DFT (r2SCAN) predicts that SmCr2Si2 in P4/mmm (remark: 4f moments left out) has a max. atomic moment of 3.01 μB, a μ_0M_s of 0.00 T, a Fermi-level spin polarization magnitude of 0.00 % and an energy of the lowest non-ferromagnetic order relative to the ferromagnetic state of -295 meV per magnetic atom.

r²SCAN+rVV10 predicts that BiSnCl5 in P-1 has a ρ of 4.65 g/cm³, a decomposition energy (negative if stable) of 3 meV atom⁻¹ and a cohesive energy of 3.02 eV/atom.

DFT (r2SCAN) gives rutile TiO₂ in P4₂/mnm an E_form of -3.31 eV/atom. Measurements on it find a formation enthalpy of -945 kJ/mol, or -3.26 eV/atom (rutile, 298 K).

r²SCAN+DMFT at 600 K with a fixed double counting, paramagnetic gives Pd3Pb in Pm-3m (double counting: fixed, bands: r2scan, kelvin: 600) a DMFT gap in the paramagnetic phase of 0.0 eV, a DMFT mass renormalization of 1.00, a largest long-lived local moment along one axis in paramagnetic DMFT of 0.00 μB and a largest single-axis instantaneous local moment from dynamical mean-field theory of 0.64 μB.

DFT (r2SCAN) gives Ti6Nb3Mn12AlSn2 in P-3m1 an atomic volume of 15.6 Å^3/atom.

r²SCAN+rVV10 gives Y₂Te₂S in P-4m2 a net magnetic moment μ of 0.00 μB per atom.

r²SCAN+rVV10 predicts that marcasite LiO2 in Pnnm has a net magnetic moment μ of 0.00 μB per atom.

r²SCAN+DMFT at 600 K predicts that Cu₂PbCaF₈ in P4/mcc (double counting: following, bands: r2scan, kelvin: 600) has a percentage of magnetic-ion-derived states at the poorer edge of the DMFT gap Eg, reported as 0 if Eg is zero or set by a wide band of 3 %.

hybrid DFT (HSE06) predicts that Cu₂HoO₄ in C2/c (remark: 4f moments left out) has a net magnetic moment μ of 0.00 μB per atom.

DFT (r2SCAN) predicts that MoCrRh5Pt in Amm2 has a max. atomic moment of 2.75 μB, a μ_0M_s of 0.00 T, a Fermi-level spin polarization magnitude of 0.00 % and an energy of the lowest non-ferromagnetic order relative to the ferromagnetic state of -40 meV per magnetic atom.

DFT (r2SCAN) gives the (110) surface of MoMnFe in P4122 an E_surf of 2.59 J/m².

DFT (r2SCAN) gives SrN₂ in I4/mmm an E_form of -0.65 eV/atom.